Ag4Ba3Cu2 [C2/m] / r2SCAN / volume 28 Å^3/atom
NiTiF6 [R-3] / r2SCAN+U / nearest-neighbour Ti–F distance 1.87 angstrom / nearest-neighbour Ni–F distance 2.00 angstrom